Calculated properties

## Fe6Mn3PdNi2 (P4/mmm, No. 123)
PBEsol results
remark: doubtful
mass density: 9.142 g/cc
mean nearest-neighbour (NN) spacing: 2.457 Å
unit-cell parameter a: 2.492 Å
lattice constant c: 21.16 Å
average distance from the Mn site to its 12 nearest neighbors: 2.464 Å

## InAl3BN5 (R3m, No. 160)
PBEsol results
effective mass of electrons: 0.34 m_0

## Ca2Cu3AlGe4 (P-4m2, No. 115)
TM results
remark: doubtful: it includes the strain energy of another functional's geometry
formation energy per atom: -0.4 eV/atom

## CoAgCuAl (Pmmm, No. 47), with the lattice vectors of PtAgCuAl
r2SCAN results
D(E) averaged from about 0.2 eV below to about 0.2 eV above EF: 0.317 states/eV per atom
average Fermi velocity: 6.512 10⁵ m/s
spin polarisation of the electronic states near the Fermi level: -5.09 %
largest local spin magnetic moment μ_spin: 1.810 μB

## CoAu7Si2 (I4/mmm, No. 139), with the lattice vectors of CoPt7Si2
LDA results
net magnetization: 0.2 μB per atom

## Ti3MoAl2 (P-3m1, No. 164), uniaxial strain ∥ [0001]: +1.5%
MS-B86bl results
E_strained − E_unstrained: 2.157 meV atom⁻¹
stress along the uniaxial loading direction (positive for tension): 3.228 GPa

## ZnSiO3 ilmenite, uniaxial strain ∥ [0001]: +1.2%
HSE06 results
calculated Eg: 5.8 eV

## MnRuI6 (C2/m)
MACE-MPA-0 (machine-learned potential) results
remark: doubtful: it includes the strain energy of another functional's geometry
formation energy per atom: -0.3 eV/atom

## RbCN (R3m, No. 160)
HSE06 results
effective mass of electrons: 0.83 m_0

## Au6In2Ag (C2/m, No. 12)
HSE06 results
D(E) averaged from about 0.2 eV below to about 0.2 eV above EF: 0.205 states/eV per atom

## Hf2CSe (P63/mmc), +1.6% biaxial strain in the (0001) plane
r2SCAN results
out-of-plane strain normal to (0001): -0.929 %

## Ta8Ni3Pt (I4/m, No. 87)
r2SCAN results
volume per atom: 16 Å3/atom